DFT results

Q: What does DFT-HSE06 give for neutral V_O (site 1 of 3) in monoclinic Ca₂CoWO₆ (P2₁/c) (supercell of 40 atoms)?
A: The total magnetization of the cell is 10 μ_B and the largest single-site spin moment (m_max) is 2.663 μ_B.

Task: estimate the DFT-PBEsol result for neutral V_La in hexagonal La₃CrAlS₇ (P6₃) (supercell of 24 atoms) (remark: doubtful: the cell isn't fully relaxed).
Answer: total magnetization of the cell 5.015 μ_B and largest single-site spin moment (m_max) 2.315 μ_B

Q: What does DFT-r2SCAN give for Ni_Cu in chalcopyrite CuInSe₂ (25% Ni doping)?
A: The total magnetization of the cell is 1.042 μ_B and the largest single-site spin moment (m_max) is 0.904 μ_B.

Task: estimate the EV93 result for C_N in tetragonal H₆AsNO₄ (I4̄2d) (substituted fraction x = 1/4).
Answer: total magnetization of the cell 0.995 μ_B

Task: estimate the DFT-PBEsol result for As_S in hexagonal La₂O₂S (25% As doping, +3% biaxial strain in the (0001) plane).
Answer: total magnetization of the cell 0.999 μ_B and largest single-site spin moment (m_max) 0.310 μ_B

Task: estimate the TASK result for Cl substituting for O in K2SO3 (P-3m1) (1 in 18).
Answer: total magnetization of the cell 1 μ_B and largest single-site spin moment (m_max) 0.358 μ_B

Q: What does DFT-PBEsol give for Au_Mn in monoclinic Cs₂MnCl₄ (C2/m) (substituted fraction x = 1/4)?
A: The total magnetization of the cell is 4.001 μ_B and the largest single-site spin moment (m_max) is 4.339 μ_B.

Q: What does PBEsol+SOC give for O_F in rutile MgF₂ (12.5% O doping)?
A: The total magnetization of the cell is 1 μ_B, the largest single-site spin moment (m_max) is 0.721 μ_B and the largest single-atom μ_orb (magnitude) is 0.008 μ_B.

Q: What does TM give for a neutral Pt-on-Br antisite in Cs2PtCl2Br2 (Pmm2) (28-atom cell)?
A: The total magnetization of the cell is 1 μ_B and the largest single-site spin moment (m_max) is 0.631 μ_B.

Task: estimate the BEEF-vdW result for Bi_Te (site 1 of 3) in monoclinic ordered MoS₁.₂₅Te₀.₇₅ (Pm) (substituted fraction x = 1/6) (remark: doubtful: the moment doesn't fit the electron count, so bands are partly filled on this k-mesh).
Answer: total magnetization of the cell 0.875 μ_B and largest single-site spin moment (m_max) 0.237 μ_B

Q: What does DFT (LDA) give for In_Mg (site 1 of 2) in β-MgMoO₄ (substituted fraction x = 1/4)?
A: The total magnetization of the cell is 0.926 μ_B and the largest single-site spin moment (m_max) is 0.138 μ_B.

Q: What does vdW-DF give for Hf substituting for Nb in Ca2LaNbO6 (R3) (1 in 4)?
A: The total magnetization of the cell is 0.990 μ_B and the largest single-site spin moment (m_max) is 0.149 μ_B.